First-principles data

r2SCAN+rVV10 predicts that trisilylamine adsorbed on bare CoSi2(111), ending in a Si-Co-Si trilayer (coverage 0.91 per nm², intact) (remark: not checked against measurements; at best metastable, as a reacted form is lower in r2SCAN+rVV10) has an adsorption energy, defined as E(adsorbate/surface) − E(surface) − E(free adsorbate) of -0.60 eV.
r2SCAN with semicore states predicts that an In atom (bonded to 5 O at 2.07 to 2.31 Å) in amorphous multicomponent oxide with In, Ga and Zn cations in a mole ratio of 2:1:1 (defect-free, quenched sample 4) (remark: such values missed their lab check, which had only other elements; a learned potential made the glass) has a QCC C_Q for In-115 of -255 MHz.
r2SCAN+rVV10 gives monoclinic (P21/c) ZrO2 with Al on 6.25% of the cation sites and Ta on 6.25% of the cation sites (clamped to the polar phase's (001) plane at +2% biaxial strain, in its own lowest orientation, one quasi-random Zr28Al2Ta2O64 cell) a Z*(Al), mean of 3.51 e, a Z*(Zr), mean of 5.27 e, a Z*(Ta), mean of 6.32 e and a Z*(O), mean of -2.61 e.
rev-vdW-DF2 predicts that CH2C(C)CH on Ru(10-15) has a minimum adsorbate–surface C–Ru distance of 1.96 Å, a length of the longest C-C bond within the adsorbed species of 1.47 Å and a r_max(C–H), adsorbate-internal bonds of 1.10 Å.
RPBE//rev-vdW-DF2 predicts that CH3N(ads) → CH3(ads) + N(ads) on Si-terminated tetragonal MoSi2(112) (remark: not checked against measurements; the surface itself rearranges) has a reaction energy for separately adsorbed reactants and products of -0.86 eV.
r2SCAN+rVV10 gives TiN(100), initially unterminated, after 5.6 N/nm² were exchanged for 3 Cl each (0.71 nm² cell) (remark: a rebuilt layer, which a real surface needn't reach) a number of cleaved back bonds in the supercell of 4.
transition-state theory on HSE06-D3(BJ)//r2SCAN+rVV10 predicts that the reaction Si-H* + Ru(tmm)(CO)3 → Si-Ru(CO)3(tmm·H)* (Ru(tmm)(CO)3 = tricarbonyl(trimethylenemethane)ruthenium) on Si(100)-(2×1) with two H per dimer, one on each dimer atom (1.18 nm² cell, gas at 10 Pa) (remark: r2SCAN+rVV10 missed its lab check on sticking probabilities; from a constrained structure, not a true saddle; the product can fall back, so it assumes a further step that takes 1 s; with estimated vibrations) has a log10 of the site-normalized net reaction rate in s⁻¹ at 150 °C, with competing channels neglected of -12.5, a log10 of the site-normalized net reaction rate in s⁻¹ at 250 °C, with competing channels neglected of -9.9, a log10 of the site-normalized net reaction rate in s⁻¹ at 350 °C, with competing channels neglected of -8.3 and a log10 of the site-normalized net reaction rate in s⁻¹ at 450 °C, with competing channels neglected of -8.2.
r²SCAN gives Ti-doped polar orthorhombic Hf0.5Zr0.5O2 (Pca2₁) with Ti on 6.25% of cation sites ((111) film at 0% biaxial strain, one quasi-random Hf15Zr15Ti2O64 cell, uniform polarization reversal with the polar and spacer layers swapping roles) (remark: not checked against measurements; another path to the same state is lower) an energy barrier to polarisation reversal, ΔEb of 49.8 meV per formula unit.
TASK on r2SCAN geometries predicts that heavily Zr-doped ZnO (P6₃mc) at a doping level of 5.9×10²⁰ cm⁻³ (1.39% of Zn replaced) (periodic array of neutral dopants, at the undoped r2SCAN lattice, no spin-orbit coupling) (remark: the same calculation in HSE06 missed its lab check) has a cc component of the optical mass tensor for undoped host bands rigidly filled to the same electron density of 0.447 mₑ and an optical effective mass perpendicular to the c axis (undoped host, rigid bands, same electron concentration) of 0.467 mₑ.
HSE06 gives a Cr-for-Si substitution (Cr(Si)) in 3C-SiC (in its lowest form at each charge) (remark: not checked against measurements) a relaxation volume for q = +1, EF at the VBM of 0.9 Å³, a relaxation volume of the defect with charge +1, electron chemical potential at the CBM of 0.5 Å³, a lower bound over defect orientations of the formation energy change per unit tensile biaxial strain in the (001) plane, charge +1, Fermi level at VBM of -27 meV/%, an upper bound over defect orientations of the formation energy change per unit tensile biaxial strain in the (001) plane, charge +1, Fermi level at VBM of 0 meV/%, a strain sensitivity of the defect formation energy under [110] uniaxial tensile stress, signed minimum over orientations (q = +1, Fermi level at VBM) of -14 meV/% and an upper limit over orientations of the formation energy vs. tensile strain slope, uniaxial stress along [110], charge +1, Fermi energy at the valence band edge of 0 meV/%.
r²SCAN gives RuAl (CsCl prototype), Σ3 (112)[1-10] symmetric tilt grain boundary, Mg on Ru site (one solute atom per 0.87 nm²) (remark: not checked against measurements; the host has moments that may be an artifact) a Rice-Wang strengthening energy per solute atom (positive = strengthening, negative = embrittling), solute in its most stable site on either fracture surface of -1.87 eV, a change in work of separation per unit area (solute at its most stable site on either fracture surface) of -0.34 J m⁻² and an energy to transfer the solute from a substitutional site in bulk RuAl to its most stable site on either fracture surface of -2.29 eV.
r2SCAN+rVV10 gives a single Ru adatom at a close-packed step on the Ir(100) surface (remark: this method missed its lab check on metal adatoms; functionals disagree on its spin) an adsorption energy at the step foot, relative to the free atom (negative = bound) of -6.475 eV.
HSE06 (partly with r2SCAN force constants) + T-matrix and Boltzmann transport gives a Nb-for-Al substitution (Nb(Al)) in α-Al2O3 (space group R-3c) (charge +2, no free-carrier scattering, 1e20 defects/cm³) (remark: the same calculation in r2SCAN missed its lab check on dopants that give free carriers; the defect's scattering is probably a little low) a ⟨τph-def⁻¹⟩ at 2 THz of 1.3 ns⁻¹, a ⟨τph-def⁻¹⟩ at 3 THz of 13 ns⁻¹, a ⟨τph-def⁻¹⟩ at 4 THz of 190 ns⁻¹, a ⟨τph-def⁻¹⟩ at 6 THz of 140 ns⁻¹, a ⟨τph-def⁻¹⟩ at 8 THz of 140 ns⁻¹ and a ⟨τph-def⁻¹⟩ at 12 THz of 180 ns⁻¹.
r2SCAN+rVV10//rev-vdW-DF2 gives the NiSi(010) surface step HCO(ad) → CH(ad) + O(ad) (Ni/Si-terminated, cell edges b < a < c) (remark: the same calculation in rev-vdW-DF2 missed its lab check) an intrinsic activation energy of the surface step, from the adsorbed reactant of 1.12 eV.
RPBE//rev-vdW-DF2 gives the reaction N2* → 2 N* on Al-terminated Al3Ti(110) (remark: the reactant is unbound in this method, so this means little) an intrinsic activation energy of the surface step, from the adsorbed reactant of 0.32 eV.
B3LYP-D4/C-PCM with no outer waters gives the [In(CN)(H2O)6]²⁺ complex in water (pentagonal bipyramidal, singlet, ligand bound by 1 C; ligand, in any protonation state: cyanide) a highest harmonic vibrational frequency of 3817 1/cm.